{"compound": "vacuum-separated HfO2 (110) slab containing 2 cation planes and constructed from the tetragonal structure (space group P42/nmc)", "system": "indexed on a 3.6 × 3.6 × 5.2 Å cell, in-plane lattice relaxed, with areas as cut, bare", "method": "HSE06 on r²SCAN+rVV10 geometries", "remark": "not checked against measurements; the film left that phase as it relaxed, and what it became depends on the search", "surface excess energy per unit area relative to the parent crystal, averaged over both sides [J m-2]": 0.573, "energy difference E − Em (m: bulk monoclinic P21/c phase) [meV per cation]": 619.7, "absolute vacuum-level difference between the two surfaces [eV]": 0.00}